Computed values

formula, space group, method, net magnetic moment [μB per atom]
GaCrO3, Pnma, r2SCAN+U, 0.00